Computed values

Formula  System  Functional  Remark  Result
SrTiO3 perovskite  (111) film at +3% biaxial strain, space group Cc, pseudocubic axes a ≤ b ≤ c, single domain at 0 K and fixed strain  DFT-PBEsol  the same calculation in r2SCAN+rVV10 missed its lab check; the cell is polar, so this may be a frozen ferroelectric's response; omits the quantum motion that keeps real SrTiO3 non-polar  orientationally averaged static dielectric constant 85.7; static εr perpendicular to the film surface 60.0; static k-value in the a direction 57.2; b-axis static dielectric constant 98.1; static dielectric constant along c 102
o-ZrO2 (Pca2₁, polar) with 6.25% of O sites vacant and uncompensated  unstrained Zr32O60 supercell  r2SCAN+rVV10  not checked against measurements  direction-averaged clamped-strain static permittivity 25.0; average ion-clamped dielectric constant ε∞ 6.02; static dielectric constant along the long a axis at fixed strain 22.2; static relative permittivity εr along the b axis at constant strain 26.3; ε33^S (static, polar axis c) 26.6
polar orthorhombic (Pca21) ZrO2 with uncompensated vacancies on 1.56% of the O sites  (001) film at 0% biaxial strain, Zr32O63 cell  DFT-PBEsol  not checked against measurements  direction-averaged clamped-strain static permittivity 26.3; κ along the surface normal of the film (static, fixed strain) 27.4; average ion-clamped dielectric constant ε∞ 5.79; static dielectric constant along the long a axis at fixed strain 22.8; static relative permittivity εr along the b axis at constant strain 28.7; ε33^S (static, polar axis c) 27.4
Dy-doped monoclinic HfO2 (P21/c) with Dy on 12.5% of cation sites and charge-compensating vacancies on 3.12% of O sites  fully relaxed, single Hf28Dy4O62 SQS  DFT-r2SCAN  -  direction-averaged clamped-strain static permittivity 17.6; smallest principal component of the clamped static dielectric tensor 15.2; middle principal static relative permittivity at fixed strain 18.0; largest principal static dielectric constant at fixed strain 19.6
O-deficient t-ZrO2 (P42/nmc) with 3.12% of O sites vacant and uncompensated  clamping: polar-phase (001) plane at -2% biaxial strain, orientation: lowest in energy for this phase, cell: Zr32O62  r2SCAN+rVV10  this method missed its lab check  direction-averaged clamped-strain static permittivity 39.4; static εzz at fixed strain, z along the film normal and the fourfold axis normal to z 53.2; smallest principal component of the clamped static dielectric tensor 18.6; middle principal static relative permittivity at fixed strain 46.0; largest principal static dielectric constant at fixed strain 53.5
La-substituted polar orthorhombic HfO2 with La on 6.25% of cation sites and 1.56% of the O sites vacant to compensate it  (001) layer biaxially strained by +1%, one Hf30La2O63 quasirandom cell, no configurational averaging  r2SCAN+rVV10  not checked against measurements  direction-averaged clamped-strain static permittivity 23.0; κ along the surface normal of the film (static, fixed strain) 23.8; average ion-clamped dielectric constant ε∞ 4.70; static dielectric constant along the long a axis at fixed strain 20.6; static relative permittivity εr along the b axis at constant strain 24.7; ε33^S (static, polar axis c) 23.8
rutile TiO2 with 1 Si for Ti in 8 formula units  (110) film clamped to the lattice of SnO2, space group P1, the ideal rutile cell's axes a ≤ b, single domain at 0 K and fixed strain  DFT (LDA)  the same calculation in r2SCAN+rVV10 missed its lab check; for one orientation of the dopants; the cell is polar, so this may be a frozen ferroelectric's response; undoped rutile TiO2 comes out much too soft  orientationally averaged static dielectric constant 41.5; static εr perpendicular to the film surface 34.8; static k-value in the a direction 40.4; b-axis static dielectric constant 38.5; static dielectric constant along c 45.6
perovskite SrTiO3 with 1 Ca for Sr in 8 formula units  stress-free, space group P1, pseudocubic axes a ≤ b ≤ c, single domain at 0 K and fixed strain  DFT-PBEsol  the same calculation in r2SCAN+rVV10 missed its lab check; a very soft mode makes the permittivity uncertain along one axis; functionals disagree on whether it's polar; the cell is polar, so this may be a frozen ferroelectric's response; omits the quantum motion that keeps real SrTiO3 non-polar  orientationally averaged static dielectric constant 420; static k-value in the a direction 237; b-axis static dielectric constant 225; static dielectric constant along c 800
MgO/CaO superlattice (rock salt, (111) orientation)  1/1 cation-plane sequence, zero-stress R-3m monodomain, pseudocubic convention a ≤ b ≤ c, fixed-strain response at 0 K  r2SCAN+rVV10 with PBEsol's Born charges and ε∞  not checked against measurements; r2SCAN+rVV10 misses the rise in permittivity seen in real (Be,Mg)O films  orientationally averaged static dielectric constant 12.7; ε⊥(ω = 0) normal to the layers 12.5; static k-value in the a direction 12.7; b-axis static dielectric constant 12.7; static dielectric constant along c 12.7
tetragonal (P42/nmc) Hf0.5Zr0.5O2 with S on 6.25% of the anion sites  stress-free, one quasi-random Hf16Zr16O60S4 cell  r2SCAN+rVV10  this method missed its lab check; the tetragonal cell is distorted, and is tetragonal only on average  direction-averaged clamped-strain static permittivity 35.5; smallest principal component of the clamped static dielectric tensor 20.3; middle principal static relative permittivity at fixed strain 37.2; largest principal static dielectric constant at fixed strain 49.1
tetragonal (P42/nmc) HfO2:Gd with Gd at a cation-site fraction of 6.25% and compensating V_O at an O-site fraction of 1.56%  lattice-matched to the polar phase's (111) plane under -3% biaxial strain, own minimum-energy orientation, cation disorder from a single Hf30Gd2O63 SQS  r2SCAN+rVV10  this method missed its lab check; the tetragonal cell is distorted, and is tetragonal only on average  direction-averaged clamped-strain static permittivity 23.4; clamped static out-of-plane κ for a fourfold axis about 55° to the film normal 24.5; smallest principal component of the clamped static dielectric tensor 16.3; middle principal static relative permittivity at fixed strain 25.4; largest principal static dielectric constant at fixed strain 28.5
vacancy-compensated P21/c ZrO2 with 12.5 cation% La and 3.12% of the O sites empty (dopants filling adjacent cation layers in sequence, layer normal along c of the polar phase)  unstrained Zr28La4O62 supercell  DFT (LDA)  -  direction-averaged clamped-strain static permittivity 21.8; smallest principal component of the clamped static dielectric tensor 18.2; middle principal static relative permittivity at fixed strain 22.3; largest principal static dielectric constant at fixed strain 24.8
Sn-substituted Hf0.5Zr0.5O2 (monoclinic, P21/c) with a Sn cation fraction of 18.8%  fully relaxed, single Hf13Zr13Sn6O64 SQS  DFT (LDA)  -  direction-averaged clamped-strain static permittivity 18.3; smallest principal component of the clamped static dielectric tensor 15.1; middle principal static relative permittivity at fixed strain 18.7; largest principal static dielectric constant at fixed strain 21.2
polar orthorhombic (Pca21) HfO2 with Al on 6.25% of the cation sites and compensating vacancies on 1.56% of the O sites  (111) film at -2% biaxial strain, one quasi-random Hf30Al2O63 cell  DFT (LDA)  not checked against measurements; the polar phase is strongly distorted  direction-averaged clamped-strain static permittivity 32.4; κ along the surface normal of the film (static, fixed strain) 25.6; average ion-clamped dielectric constant ε∞ 5.03; static dielectric constant along the long a axis at fixed strain 20.4; static relative permittivity εr along the b axis at constant strain 37.5; ε33^S (static, polar axis c) 39.3
Si-substituted Hf0.5Zr0.5O2 (monoclinic, P21/c) with a Si cation fraction of 6.25%  lattice-matched to the polar phase's (111) plane under +3% biaxial strain, own minimum-energy orientation, cation disorder from a single Hf15Zr15Si2O64 SQS  DFT-r2SCAN  not checked against measurements  direction-averaged clamped-strain static permittivity 20.1; static κ normal to the film at fixed strain, with the long axis about 55° and the 2-fold axis about 55° off the film normal and the normal in the obtuse angle 19.6; average ion-clamped dielectric constant ε∞ 4.70; smallest principal component of the clamped static dielectric tensor 16.3; middle principal static relative permittivity at fixed strain 20.9; largest principal static dielectric constant at fixed strain 23.0
a (001) superlattice of perovskite SrTiO3 and BaZrO3  2 and 2 cation planes in turn, stress-free, space group Pc, pseudocubic axes a ≤ b, single domain at 0 K and fixed strain  r2SCAN+rVV10 with PBEsol's Born charges and ε∞  this method missed its lab check; the cell is polar, so this may be a frozen ferroelectric's response; omits the quantum motion that keeps real SrTiO3 non-polar  orientationally averaged static dielectric constant 37.7; ε⊥(ω = 0) normal to the layers 48.9; static k-value in the a direction 32.1; b-axis static dielectric constant 32.1; static dielectric constant along c 48.9